Crystal; Symmetry; Functional; Result
tetragonal PrRh2Si2; I4/mmm; DFT (r2SCAN); worst-axis ρ0λ 18.0 ×10⁻¹⁶ Ω m²
tetragonal NbPd4Zn5; P4/mmm; DFT (r2SCAN); "imaginary part of the interband dielectric function at 0.5 eV 69; imaginary part of the interband dielectric function at 0.75 eV 65; imaginary part of the interband dielectric function at 1 eV 41; imaginary part of the interband dielectric function at 1.25 eV 27; imaginary part of the interband dielectric function at 1.5 eV 22; imaginary part of the interband dielectric function at 2 eV 15"
CaAgSb; P63mc; r²SCAN+SOC; "split-off energy Δso 0.54 eV; valence-band spin-splitting energy 21 meV; conduction-electron spin splitting 0.00 meV; CB spin-splitting coefficient α 0.15 eV Å"
orthorhombic LiGdSi2; Pnma; DFT (r2SCAN); Gd local moment 7.12 Bohr magnetons
hexagonal Zr3NiRhCuAl3; P-6; DFT (r2SCAN); electronic density of states at the Fermi level N(EF) 0.31 per eV per atom
tetragonal MgIn4; I4/m; DFT (r2SCAN); average volume per atom 25 Å³ per atom
cubic CsRb2MnH6; Fm-3m; DFT (r2SCAN); "mean atoms-in-molecules (AIM) basin volume for Cs 35.3 Å^3; mean atoms-in-molecules (AIM) basin volume for Rb 29.0 Å^3; mean atoms-in-molecules (AIM) basin volume for Mn 11.7 Å^3; mean atoms-in-molecules (AIM) basin volume for H 11.9 Å^3"
monoclinic CoPtCrO6; C2/c; r²SCAN+U; "Co 3d contribution to N(EF) in states per eV per Co atom 0.19; Pt 5d contribution to N(EF) in states per eV per Pt atom 0.23; Cr 3d contribution to N(EF) in states per eV per Cr atom 0.35; O 2p contribution to N(EF) in states per eV per O atom 0.17"